Relaxed structures from a DFT study of interstitial N at the C core of the basal 30° Shockley partial in SiC (P63mc)

They can include metastable forms and reference structures, such as a clean host or a free molecule. Learned potentials proposed many of the starting structures, and made any amorphous part.

The defect in the dipole's cell (C448NSi448, charge -1), relaxed in r2SCAN:
897
Lattice="19.1785 -20.1684 -0.681 18.2296 20.1684 0.7312 0 0 12.3107" pbc="T T T"
Si 20.821 -2.2 0.128
N 10.224 -0.493 0.116
C 15.398 -0.331 0.074
Si 11.851 0.275 0.06
C 17.262 -17.956 0.198
Si 20.824 -17.329 0.207
C 20.9 -5.354 0.239
Si 19.108 -4.729 0.224
C 19.057 -2.834 0.151
C 24.434 -2.801 0.183
Si 15.492 -2.219 0.181
Si 26.209 -2.138 0.196
C 15.548 -15.434 0.288
C 20.879 -15.438 0.257
Si 19.108 -14.807 0.265
C 19.138 -12.912 0.293
C 24.5 -12.926 0.321
Si 15.583 -12.287 0.325
Si 20.924 -12.289 0.296
C 15.593 -10.403 0.323
C 20.932 -10.397 0.305
Si 17.369 -9.771 0.301
Si 22.715 -9.764 0.326
C 12.034 -7.888 0.349
C 17.363 -7.879 0.281
C 22.708 -7.862 0.318
Si 15.583 -7.258 0.293
Si 20.92 -7.245 0.283
C 15.565 -5.374 0.263
Si 13.782 -4.749 0.298
Si 24.475 -4.698 0.278
C 13.745 -2.856 0.257
Si 10.24 -2.314 0.331
C 13.804 -12.903 0.363
C 10.258 -10.388 0.423
C 26.288 -10.406 0.389
Si 12.037 -9.769 0.372
Si 10.255 -7.271 0.407
Si 26.286 -7.215 0.394
C 10.255 -5.397 0.409
C 26.282 -5.301 0.36
Si 28.071 -9.772 0.455
C 28.067 -7.858 0.48
Si 8.484 -4.76 0.487
Si 29.895 -4.701 0.546
C 8.491 -2.875 0.543
C 31.672 -5.352 0.6
C 29.938 -2.803 0.606
C 3.215 -2.842 0.675
Si 5 -2.212 0.654
Si 31.751 -2.193 0.693
Si 8.563 0.27 0.71
C 5.018 -0.319 0.8
C 31.876 -0.298 0.841
Si 3.291 0.316 0.806
Si 35.413 0.321 0.846
Si 30.14 0.344 0.913
C 3.407 2.209 0.889
C 8.838 2.114 1.012
C 30.2 2.242 1.027
Si 7.029 2.791 0.953
Si 33.734 2.846 0.966
C 7.085 4.687 1.011
Si 5.298 5.338 0.975
Si 7.112 7.856 1.047
Si 28.479 2.973 1.142
Si 10.695 5.29 1.129
Si 32.015 5.376 1.07
C 10.69 7.208 1.131
C 28.489 4.828 1.163
Si 26.71 5.423 1.239
C 26.709 7.299 1.23
Si 12.472 7.85 1.209
Si 28.488 7.908 1.17
C 12.465 9.752 1.219
Si 24.928 10.406 1.225
C 24.93 12.286 1.219
C 25.001 2.253 1.314
C 12.497 4.678 1.258
C 23.184 4.754 1.32
Si 16.08 5.349 1.326
Si 21.407 5.375 1.34
C 16.055 7.246 1.284
C 21.386 7.266 1.308
Si 17.83 7.877 1.304
Si 23.155 7.901 1.283
C 17.819 9.766 1.293
C 23.151 9.779 1.265
Si 14.249 10.388 1.264
Si 19.598 10.401 1.293
C 14.253 12.289 1.285
C 19.603 12.293 1.301
Si 12.472 12.921 1.251
Si 17.828 12.915 1.311
Si 23.161 12.917 1.268
C 17.85 14.804 1.344
C 23.175 14.798 1.301
Si 16.08 15.438 1.343
Si 21.411 15.436 1.341
Si 25.076 0.353 1.435
C 14.34 2.187 1.416
C 19.712 2.216 1.424
Si 12.518 2.779 1.352
Si 17.922 2.837 1.422
Si 23.226 2.866 1.369
C 17.869 4.727 1.356
C 16.127 17.333 1.406
Si 17.917 17.964 1.425
C 23.347 -0.298 1.523
Si 19.811 0.32 1.528
C 17.99 19.86 1.508
C 18.065 -0.322 1.565
Si 14.455 0.293 1.587
C 19.919 -17.957 1.732
Si 18.159 -17.328 1.747
C 16.4 -2.847 1.719
C 21.735 -2.824 1.69
Si 18.154 -2.211 1.677
Si 23.504 -2.182 1.686
C 12.663 -0.355 1.676
C 18.21 -15.438 1.799
Si 16.442 -14.804 1.827
Si 21.787 -14.814 1.805
C 21.816 -12.915 1.833
Si 18.25 -12.289 1.837
C 18.26 -10.401 1.84
Si 20.039 -9.768 1.84
C 14.697 -7.881 1.842
C 20.033 -7.872 1.824
Si 18.249 -7.253 1.813
C 18.229 -5.365 1.774
C 23.584 -5.336 1.819
Si 16.444 -4.739 1.783
Si 21.785 -4.719 1.772
C 27.207 -2.723 1.816
Si 12.827 -2.241 1.792
C 16.469 -12.912 1.855
Si 12.923 -12.273 1.912
Si 23.606 -12.296 1.857
C 12.928 -10.397 1.902
C 23.61 -10.397 1.873
Si 14.703 -9.77 1.864
Si 25.395 -9.763 1.918
C 25.389 -7.85 1.923
Si 12.914 -7.263 1.876
Si 23.599 -7.232 1.862
C 12.899 -5.38 1.856
Si 11.117 -4.753 1.938
Si 27.192 -4.656 1.905
C 11.069 -2.841 1.946
Si 9.365 -9.768 1.97
C 9.364 -7.893 1.953
Si 7.591 -7.265 2.016
Si 28.966 -7.227 2.037
C 7.6 -5.389 2.038
C 28.975 -5.32 2.053
Si 5.838 -4.742 2.106
Si 7.653 -2.252 2.131
Si 29.051 -2.161 2.146
Si 32.58 -4.724 2.163
C 5.868 -2.851 2.174
C 32.628 -2.826 2.232
Si 2.343 -2.206 2.226
Si 34.427 -2.202 2.272
C 7.774 -0.36 2.274
C 2.393 -0.312 2.321
Si 0.65 0.32 2.333
Si 5.984 0.29 2.318
Si 27.635 0.551 2.348
C 34.513 -0.306 2.373
Si 32.757 0.329 2.407
Si 4.331 2.822 2.445
C 29.272 -0.294 2.457
C 6.109 2.179 2.466
C 32.84 2.219 2.5
C 4.387 4.716 2.499
Si 9.775 2.724 2.639
Si 31.089 2.862 2.568
C 9.79 4.643 2.636
C 31.122 4.75 2.615
Si 7.998 5.306 2.572
C 8.008 7.22 2.593
C 27.62 2.369 2.705
Si 29.369 5.42 2.694
C 29.376 7.296 2.701
Si 9.793 7.845 2.659
C 9.788 9.752 2.684
Si 11.569 10.39 2.748
Si 25.852 2.919 2.824
C 25.828 4.792 2.797
Si 13.396 5.324 2.799
Si 24.055 5.399 2.843
C 13.376 7.228 2.762
C 18.724 7.256 2.849
C 24.044 7.284 2.819
Si 15.155 7.864 2.811
Si 20.496 7.887 2.845
Si 25.818 7.908 2.775
C 15.144 9.758 2.808
C 20.487 9.772 2.83
C 25.816 9.781 2.756
Si 16.926 10.394 2.83
Si 22.264 10.407 2.808
C 11.569 12.298 2.775
C 16.931 12.291 2.845
C 22.268 12.294 2.81
Si 15.152 12.914 2.833
Si 20.496 12.918 2.841
C 11.605 2.132 2.895
C 22.361 2.23 2.927
Si 15.242 2.821 2.943
Si 20.582 2.849 2.948
C 15.194 4.712 2.864
C 20.531 4.737 2.891
Si 18.749 5.362 2.887
C 15.176 14.806 2.866
C 20.515 14.803 2.874
Si 18.748 15.437 2.893
C 26.056 -0.248 2.989
Si 22.451 0.335 3.042
C 17.044 2.206 2.969
C 18.788 17.33 2.954
C 15.412 -0.336 3.115
C 20.708 -0.312 3.085
Si 17.157 0.309 3.078
C 19.059 -2.836 3.229
Si 15.497 -2.226 3.244
Si 20.82 -2.2 3.207
C 17.262 -17.956 3.276
Si 20.828 -17.333 3.282
C 20.883 -15.441 3.335
Si 19.11 -14.809 3.342
C 15.568 -5.378 3.337
C 20.9 -5.355 3.318
Si 19.109 -4.73 3.302
C 13.751 -2.87 3.315
C 24.451 -2.789 3.26
Si 26.237 -2.119 3.28
Si 11.787 0.247 3.286
C 15.549 -15.434 3.365
C 13.805 -12.903 3.44
C 19.139 -12.913 3.371
C 24.499 -12.925 3.398
Si 15.584 -12.287 3.401
Si 20.925 -12.291 3.373
C 15.593 -10.404 3.397
C 20.932 -10.399 3.382
Si 12.037 -9.773 3.448
Si 17.37 -9.772 3.378
Si 22.715 -9.766 3.405
C 12.034 -7.893 3.426
C 17.365 -7.88 3.358
C 22.708 -7.864 3.397
Si 15.584 -7.261 3.371
Si 20.92 -7.246 3.361
C 26.284 -5.302 3.436
Si 13.786 -4.759 3.373
Si 24.481 -4.691 3.355
C 10.257 -10.389 3.5
C 26.289 -10.406 3.467
Si 28.071 -9.772 3.533
Si 10.252 -7.285 3.479
Si 26.286 -7.214 3.471
C 10.248 -5.419 3.483
C 28.068 -7.858 3.557
Si 8.477 -4.786 3.582
Si 29.893 -4.702 3.629
Si 10.23 -2.32 3.592
C 31.671 -5.352 3.678
C 8.472 -2.914 3.65
C 3.213 -2.843 3.748
C 29.934 -2.805 3.696
Si 4.994 -2.219 3.734
Si 31.746 -2.188 3.778
C 5.061 -0.325 3.831
C 31.856 -0.294 3.938
Si 3.312 0.312 3.859
Si 8.582 0.26 3.896
Si 35.413 0.321 3.924
Si 30.099 0.352 4.008
C 3.417 2.203 3.964
Si 7.029 2.799 4.043
Si 33.734 2.847 4.043
C 8.808 2.138 4.106
C 30.202 2.24 4.111
C 7.079 4.693 4.089
Si 5.297 5.34 4.054
Si 32.016 5.376 4.147
Si 7.112 7.855 4.126
C 10.216 -0.509 4.164
Si 28.473 2.929 4.229
C 28.485 4.804 4.244
Si 10.7 5.291 4.207
C 10.691 7.208 4.207
Si 28.487 7.909 4.248
C 12.506 4.687 4.329
Si 26.712 5.417 4.317
C 26.709 7.296 4.307
Si 12.474 7.85 4.285
C 12.465 9.752 4.296
C 23.151 9.779 4.342
Si 14.249 10.388 4.341
Si 24.928 10.405 4.301
C 24.93 12.286 4.294
Si 12.472 12.921 4.329
Si 23.16 12.914 4.344
C 25 2.262 4.388
Si 12.54 2.792 4.423
Si 23.227 2.867 4.444
C 17.869 4.726 4.432
C 23.184 4.755 4.397
Si 16.08 5.349 4.402
Si 21.406 5.375 4.417
C 16.055 7.246 4.36
C 21.385 7.266 4.386
Si 17.829 7.876 4.381
Si 23.155 7.9 4.36
C 17.819 9.765 4.371
Si 19.598 10.4 4.371
C 14.253 12.29 4.362
C 19.603 12.293 4.379
Si 17.828 12.915 4.389
C 17.85 14.804 4.422
C 23.173 14.795 4.376
Si 16.08 15.437 4.421
Si 21.409 15.434 4.417
Si 25.115 0.37 4.497
C 14.365 2.19 4.487
C 19.712 2.216 4.501
Si 17.923 2.836 4.498
C 16.127 17.332 4.483
Si 17.916 17.964 4.503
C 18.06 -0.321 4.639
C 23.366 -0.289 4.584
Si 14.546 0.293 4.645
Si 19.808 0.32 4.605
C 17.987 19.859 4.588
C 12.856 -0.373 4.721
C 19.924 -17.959 4.808
Si 18.161 -17.33 4.824
Si 21.787 -4.717 4.849
C 16.397 -2.846 4.793
C 21.738 -2.821 4.765
Si 18.152 -2.21 4.752
Si 23.508 -2.174 4.759
C 18.211 -15.439 4.876
Si 16.443 -14.805 4.905
Si 21.788 -14.813 4.884
C 16.469 -12.912 4.933
C 21.816 -12.915 4.911
Si 18.25 -12.29 4.914
Si 23.606 -12.297 4.936
C 18.26 -10.402 4.917
Si 14.708 -9.777 4.942
Si 20.039 -9.769 4.917
C 14.709 -7.896 4.919
C 20.032 -7.873 4.901
Si 18.249 -7.254 4.891
Si 23.6 -7.233 4.938
C 12.932 -5.424 4.933
C 18.229 -5.366 4.852
C 23.585 -5.336 4.893
Si 16.443 -4.74 4.861
C 27.198 -2.733 4.898
Si 12.879 -2.269 4.864
Si 12.923 -12.274 4.989
C 12.929 -10.398 4.98
C 23.611 -10.399 4.951
Si 9.365 -9.771 5.048
Si 25.395 -9.764 4.996
C 9.364 -7.897 5.032
C 25.39 -7.85 5
Si 12.931 -7.287 4.954
Si 11.155 -4.841 5.008
Si 27.189 -4.66 4.983
C 11.173 -3.014 5.002
Si 7.589 -7.275 5.097
Si 28.965 -7.229 5.115
C 7.59 -5.405 5.122
C 28.973 -5.324 5.132
Si 5.829 -4.753 5.187
Si 32.582 -4.725 5.24
Si 7.605 -2.251 5.214
Si 29.021 -2.149 5.225
C 5.84 -2.869 5.254
C 32.633 -2.829 5.307
Si 2.347 -2.208 5.304
Si 34.43 -2.202 5.349
C 7.615 -0.361 5.348
C 2.417 -0.313 5.388
C 34.519 -0.307 5.449
Si 0.662 0.317 5.406
Si 5.924 0.297 5.405
C 29.16 -0.263 5.518
Si 32.769 0.33 5.476
C 6.096 2.185 5.546
Si 4.329 2.827 5.526
C 32.843 2.22 5.577
Si 31.093 2.864 5.642
C 4.385 4.719 5.577
Si 8.004 5.301 5.65
Si 9.8 2.726 5.707
C 9.799 4.645 5.714
C 31.124 4.752 5.692
C 8.009 7.217 5.671
Si 9.794 7.843 5.738
C 27.591 2.373 5.779
Si 29.37 5.422 5.763
C 13.378 7.232 5.839
C 29.376 7.297 5.776
C 9.788 9.751 5.761
C 25.815 9.779 5.833
Si 11.57 10.389 5.826
C 10.258 -0.527 5.931
Si 25.838 2.93 5.899
C 15.197 4.715 5.942
C 25.822 4.799 5.876
Si 13.399 5.33 5.876
Si 24.051 5.402 5.921
C 18.723 7.256 5.927
C 24.042 7.285 5.897
Si 15.156 7.865 5.888
Si 20.495 7.886 5.923
Si 25.817 7.906 5.852
C 15.145 9.759 5.886
C 20.487 9.771 5.908
Si 16.926 10.394 5.908
Si 22.264 10.406 5.886
C 11.57 12.298 5.853
C 16.932 12.29 5.923
C 22.268 12.293 5.888
Si 15.153 12.914 5.911
Si 20.496 12.917 5.918
C 15.177 14.805 5.944
C 25.949 -0.285 6.046
C 11.65 2.152 5.952
C 17.051 2.207 6.047
C 22.364 2.23 6.005
Si 15.25 2.824 6.019
Si 20.583 2.848 6.026
C 20.531 4.736 5.968
Si 18.748 5.361 5.965
C 20.516 14.803 5.952
Si 18.749 15.437 5.97
C 18.79 17.331 6.031
Si 22.461 0.336 6.111
Si 27.589 0.555 6.143
C 15.437 -0.333 6.206
C 20.713 -0.311 6.161
Si 11.892 0.258 6.18
Si 17.169 0.311 6.166
C 19.058 -2.834 6.306
C 24.434 -2.801 6.339
Si 15.505 -2.223 6.328
Si 20.821 -2.2 6.283
C 17.263 -17.957 6.354
Si 20.83 -17.333 6.362
C 15.548 -15.434 6.443
C 20.883 -15.442 6.412
Si 19.11 -14.809 6.42
C 19.139 -12.913 6.449
C 17.366 -7.881 6.436
Si 15.587 -7.263 6.449
Si 20.92 -7.245 6.438
C 15.573 -5.38 6.416
C 20.901 -5.354 6.395
Si 19.109 -4.729 6.379
Si 24.475 -4.698 6.433
C 13.765 -2.872 6.404
Si 26.209 -2.138 6.352
C 13.804 -12.904 6.519
C 24.502 -12.931 6.476
Si 15.584 -12.289 6.48
Si 20.925 -12.291 6.451
C 15.594 -10.406 6.478
C 20.933 -10.399 6.46
C 26.289 -10.408 6.545
Si 12.038 -9.775 6.527
Si 17.37 -9.773 6.456
Si 22.715 -9.765 6.482
C 12.036 -7.898 6.505
C 22.708 -7.863 6.474
Si 26.286 -7.215 6.55
C 26.282 -5.302 6.515
Si 13.79 -4.761 6.453
Si 10.268 -2.342 6.497
C 10.257 -10.391 6.579
Si 28.072 -9.773 6.611
C 28.067 -7.859 6.635
Si 10.252 -7.291 6.563
C 10.25 -5.433 6.56
Si 8.483 -4.786 6.651
Si 29.895 -4.701 6.701
C 8.491 -2.911 6.694
C 31.672 -5.353 6.755
C 3.21 -2.845 6.829
C 29.938 -2.803 6.761
Si 4.991 -2.221 6.819
Si 31.751 -2.193 6.849
Si 8.673 0.221 6.826
C 5.047 -0.328 6.925
Si 3.311 0.311 6.948
C 31.875 -0.298 6.997
Si 35.414 0.321 7.001
C 3.416 2.203 7.044
Si 30.14 0.344 7.068
Si 7.054 2.773 7.117
Si 33.735 2.845 7.121
Si 5.305 5.331 7.132
C 8.852 2.1 7.167
C 30.199 2.242 7.183
C 7.092 4.677 7.165
Si 32.015 5.375 7.226
Si 7.114 7.853 7.204
Si 28.479 2.973 7.298
C 28.489 4.828 7.318
Si 10.702 5.287 7.288
C 10.692 7.207 7.286
Si 28.487 7.906 7.326
C 12.51 4.694 7.406
Si 26.709 5.422 7.395
C 16.054 7.246 7.439
C 26.708 7.298 7.385
Si 12.473 7.849 7.364
Si 23.154 7.899 7.439
C 12.465 9.751 7.374
C 17.819 9.765 7.449
C 23.15 9.777 7.42
Si 14.249 10.388 7.419
Si 19.598 10.4 7.448
Si 24.927 10.401 7.38
C 14.253 12.289 7.44
C 24.928 12.279 7.374
Si 12.472 12.92 7.406
Si 23.159 12.911 7.425
C 25 2.253 7.47
Si 12.553 2.801 7.494
Si 23.225 2.866 7.525
C 17.869 4.727 7.511
C 23.183 4.754 7.476
Si 16.079 5.349 7.481
Si 21.405 5.374 7.496
C 21.385 7.265 7.464
Si 17.829 7.876 7.459
C 19.604 12.293 7.457
Si 17.828 12.915 7.467
C 17.851 14.804 7.5
C 23.171 14.79 7.458
Si 16.08 15.437 7.499
Si 21.409 15.432 7.497
Si 25.075 0.353 7.591
C 14.37 2.194 7.562
C 19.713 2.216 7.58
Si 17.924 2.837 7.577
C 16.127 17.333 7.561
Si 17.918 17.963 7.581
C 18.066 -0.32 7.724
C 23.345 -0.298 7.679
Si 14.511 0.297 7.708
Si 19.812 0.321 7.686
C 17.991 19.859 7.663
C 21.733 -2.823 7.846
Si 18.155 -2.209 7.833
Si 23.503 -2.182 7.842
C 12.781 -0.355 7.753
C 19.922 -17.959 7.885
Si 18.161 -17.329 7.901
C 18.23 -5.365 7.93
Si 16.445 -4.739 7.939
Si 21.784 -4.719 7.928
C 16.402 -2.845 7.875
Si 12.836 -2.247 7.93
C 18.211 -15.439 7.954
Si 16.443 -14.805 7.982
Si 21.791 -14.817 7.961
C 16.469 -12.913 8.011
C 21.818 -12.917 7.989
Si 18.25 -12.29 7.992
Si 23.607 -12.299 8.012
C 18.26 -10.402 7.995
C 23.611 -10.399 8.028
Si 14.705 -9.774 8.02
Si 20.039 -9.768 7.995
C 14.702 -7.888 7.997
C 20.033 -7.872 7.979
Si 12.922 -7.272 8.031
Si 18.25 -7.253 7.969
Si 23.599 -7.233 8.017
C 12.914 -5.399 8.008
C 23.584 -5.336 7.974
C 11.111 -2.912 8.049
C 27.207 -2.723 7.972
Si 12.923 -12.274 8.068
C 12.929 -10.399 8.059
Si 9.365 -9.771 8.128
Si 25.395 -9.764 8.073
C 9.364 -7.899 8.113
C 25.389 -7.851 8.078
Si 11.134 -4.775 8.069
Si 27.192 -4.657 8.06
Si 7.59 -7.274 8.173
Si 28.966 -7.227 8.192
C 7.596 -5.408 8.195
C 28.975 -5.32 8.209
Si 5.838 -4.748 8.264
Si 32.58 -4.724 8.319
C 5.862 -2.862 8.327
Si 7.652 -2.26 8.279
Si 29.051 -2.161 8.301
C 32.629 -2.826 8.387
Si 2.346 -2.208 8.384
Si 34.428 -2.202 8.428
C 7.745 -0.379 8.397
C 2.406 -0.313 8.466
C 34.514 -0.307 8.528
Si 0.658 0.318 8.483
Si 5.995 0.278 8.466
Si 27.635 0.551 8.503
C 29.272 -0.294 8.613
Si 32.758 0.329 8.562
C 6.116 2.17 8.62
Si 4.341 2.816 8.602
C 32.84 2.219 8.655
Si 31.089 2.862 8.724
C 4.391 4.712 8.654
Si 8.009 5.292 8.727
C 8.011 7.213 8.748
Si 9.806 2.682 8.787
C 9.801 4.627 8.791
C 31.123 4.75 8.771
Si 29.369 5.42 8.849
Si 9.794 7.842 8.814
C 9.788 9.751 8.839
C 27.619 2.369 8.861
C 13.377 7.23 8.919
C 29.376 7.296 8.857
Si 25.818 7.907 8.931
C 25.816 9.779 8.912
Si 11.57 10.388 8.904
C 11.57 12.298 8.93
C 11.673 2.168 9.026
Si 25.852 2.919 8.979
C 15.195 4.714 9.022
C 20.53 4.737 9.047
C 25.828 4.792 8.952
Si 13.397 5.327 8.957
Si 18.747 5.361 9.043
Si 24.055 5.399 8.999
C 18.722 7.256 9.005
C 24.044 7.283 8.975
Si 15.155 7.865 8.967
Si 20.495 7.886 9.001
C 15.145 9.758 8.964
C 20.487 9.771 8.985
Si 16.926 10.394 8.986
Si 22.264 10.406 8.965
C 16.931 12.291 9
C 22.268 12.292 8.968
Si 15.153 12.914 8.989
Si 20.497 12.917 8.997
C 15.176 14.806 9.022
C 20.515 14.802 9.031
Si 18.749 15.436 9.049
C 26.055 -0.248 9.145
C 17.047 2.207 9.127
C 22.36 2.23 9.084
Si 15.247 2.823 9.099
Si 20.58 2.848 9.105
C 18.79 17.33 9.11
C 20.705 -0.311 9.244
Si 17.153 0.311 9.242
Si 22.449 0.335 9.199
C 15.406 -0.329 9.283
Si 11.933 0.284 9.276
C 17.263 -17.956 9.43
Si 20.829 -17.332 9.437
C 19.055 -2.834 9.387
C 24.45 -2.788 9.415
Si 15.494 -2.219 9.4
Si 20.818 -2.199 9.364
Si 26.237 -2.119 9.436
C 15.549 -15.434 9.52
C 20.882 -15.44 9.49
Si 19.11 -14.809 9.497
C 19.139 -12.913 9.526
Si 20.924 -12.29 9.528
C 20.932 -10.398 9.537
Si 17.369 -9.772 9.534
C 17.365 -7.879 9.513
Si 15.585 -7.26 9.525
Si 20.92 -7.245 9.517
C 15.568 -5.375 9.493
C 20.899 -5.354 9.474
Si 13.785 -4.755 9.526
Si 19.107 -4.729 9.458
Si 24.481 -4.691 9.51
C 13.75 -2.862 9.469
C 13.805 -12.904 9.596
C 24.501 -12.928 9.554
Si 15.584 -12.288 9.557
C 15.594 -10.405 9.554
C 26.289 -10.408 9.622
Si 12.037 -9.771 9.604
Si 22.715 -9.766 9.559
C 12.037 -7.893 9.582
C 22.707 -7.864 9.552
Si 10.257 -7.275 9.635
Si 26.286 -7.215 9.626
C 10.258 -5.409 9.634
C 26.284 -5.302 9.591
C 10.385 -0.478 9.573
C 10.257 -10.388 9.658
Si 28.072 -9.773 9.687
C 28.068 -7.858 9.712
Si 8.482 -4.775 9.725
Si 10.244 -2.275 9.694
C 31.671 -5.353 9.833
Si 29.893 -4.702 9.784
C 8.478 -2.924 9.77
C 3.217 -2.843 9.906
C 29.934 -2.805 9.851
Si 5.005 -2.218 9.898
Si 31.746 -2.188 9.934
C 5.056 -0.323 9.986
Si 8.619 0.219 10.036
Si 3.313 0.312 10.012
C 31.856 -0.294 10.093
Si 35.416 0.321 10.078
C 3.415 2.205 10.118
Si 30.1 0.352 10.163
Si 7.045 2.778 10.196
Si 33.735 2.846 10.198
C 7.086 4.682 10.243
Si 5.302 5.334 10.208
C 8.835 2.115 10.26
C 30.202 2.24 10.267
Si 32.016 5.375 10.303
Si 7.113 7.853 10.28
Si 28.473 2.929 10.385
C 28.485 4.804 10.4
Si 10.699 5.287 10.359
C 10.691 7.207 10.362
Si 12.473 7.848 10.443
Si 28.487 7.91 10.404
C 25 2.262 10.544
C 12.506 4.69 10.494
Si 26.712 5.417 10.473
C 16.053 7.245 10.518
C 21.385 7.266 10.541
C 26.709 7.296 10.463
Si 17.829 7.876 10.538
Si 23.155 7.9 10.516
C 12.465 9.751 10.452
C 17.819 9.765 10.527
C 23.151 9.778 10.498
Si 14.249 10.388 10.497
Si 19.598 10.4 10.526
Si 24.928 10.406 10.459
C 14.253 12.289 10.518
C 19.603 12.293 10.535
C 24.93 12.285 10.454
Si 12.472 12.92 10.484
Si 17.828 12.915 10.545
Si 23.161 12.916 10.503
C 23.175 14.795 10.535
C 14.365 2.194 10.648
Si 12.544 2.795 10.572
Si 23.226 2.867 10.6
C 17.867 4.726 10.59
C 23.184 4.755 10.553
Si 16.077 5.348 10.56
Si 21.406 5.375 10.573
C 17.851 14.804 10.578
Si 16.08 15.437 10.576
Si 21.413 15.435 10.574
C 16.128 17.332 10.639
C 23.366 -0.289 10.74
Si 25.115 0.37 10.652
C 19.709 2.216 10.659
Si 17.92 2.835 10.657
Si 17.919 17.964 10.659
C 17.992 19.859 10.74
C 18.049 -0.32 10.805
Si 14.516 0.299 10.818
Si 19.801 0.32 10.765
C 21.738 -2.821 10.921
Si 18.146 -2.209 10.912
Si 23.508 -2.175 10.914
C 12.804 -0.347 10.898
C 19.923 -17.958 10.963
Si 18.161 -17.329 10.979
C 18.21 -15.438 11.031
Si 21.784 -14.808 11.039
Si 18.247 -7.252 11.047
C 18.226 -5.364 11.008
C 23.585 -5.336 11.048
Si 16.438 -4.736 11.017
Si 21.787 -4.717 11.004
C 16.388 -2.842 10.955
Si 12.868 -2.247 11.009
C 9.813 -0.761 10.968
Si 16.443 -14.805 11.06
C 16.468 -12.912 11.089
C 21.814 -12.911 11.066
Si 12.923 -12.272 11.145
Si 18.25 -12.289 11.069
Si 23.606 -12.297 11.089
C 12.929 -10.396 11.137
C 18.259 -10.401 11.073
C 23.61 -10.398 11.106
Si 14.707 -9.775 11.097
Si 20.039 -9.768 11.072
C 14.707 -7.892 11.074
C 20.031 -7.872 11.057
Si 12.93 -7.279 11.108
Si 23.6 -7.232 11.093
C 12.93 -5.414 11.087
Si 27.189 -4.66 11.138
C 27.198 -2.733 11.053
Si 9.367 -9.764 11.205
Si 25.395 -9.764 11.15
C 9.367 -7.885 11.19
C 25.39 -7.85 11.155
Si 11.159 -4.807 11.157
C 11.181 -2.969 11.164
Si 7.592 -7.264 11.253
Si 28.965 -7.228 11.27
C 7.597 -5.394 11.276
C 28.973 -5.324 11.287
Si 5.839 -4.733 11.341
Si 7.664 -2.181 11.338
Si 32.582 -4.725 11.395
C 5.867 -2.852 11.411
Si 29.022 -2.149 11.38
C 32.634 -2.829 11.462
Si 2.35 -2.207 11.46
Si 34.43 -2.202 11.504
C 2.417 -0.311 11.545
C 7.526 -0.307 11.568
C 34.52 -0.307 11.603
Si 0.662 0.318 11.561
Si 5.867 0.324 11.581
Si 32.77 0.33 11.631
C 29.16 -0.263 11.673
C 6.077 2.208 11.7
C 32.844 2.221 11.732
Si 4.318 2.84 11.679
C 4.379 4.728 11.732
Si 9.78 2.728 11.846
Si 31.093 2.864 11.798
C 31.124 4.752 11.847
Si 8.001 5.302 11.801
C 8.008 7.217 11.826
C 27.591 2.373 11.934
C 9.795 4.646 11.87
Si 29.37 5.423 11.918
C 29.377 7.298 11.932
Si 9.793 7.843 11.892
C 9.788 9.752 11.917
C 25.822 4.799 12.031
Si 13.394 5.325 12.038
C 13.376 7.229 11.999
Si 15.154 7.864 12.045
Si 25.819 7.909 12.008
C 15.144 9.758 12.041
C 25.818 9.782 11.989
Si 11.569 10.389 11.981
Si 22.264 10.407 12.042
C 11.569 12.298 12.008
C 22.269 12.294 12.045
C 11.618 2.141 12.106
Si 25.838 2.93 12.054
C 15.192 4.713 12.103
C 20.531 4.737 12.124
Si 18.748 5.361 12.12
Si 24.052 5.403 12.076
C 18.723 7.256 12.082
C 24.043 7.286 12.053
Si 20.496 7.887 12.078
C 20.487 9.772 12.063
Si 16.926 10.394 12.063
C 16.931 12.29 12.078
Si 15.153 12.914 12.066
Si 20.497 12.918 12.074
C 15.177 14.805 12.099
C 20.516 14.803 12.108
Si 18.75 15.437 12.126
C 25.949 -0.285 12.201
C 17.041 2.206 12.209
C 22.364 2.23 12.16
Si 15.239 2.822 12.182
Si 20.582 2.848 12.182
C 18.792 17.331 12.187
C 20.713 -0.312 12.316
Si 17.148 0.311 12.332
Si 22.461 0.336 12.266
Si 27.59 0.555 12.297
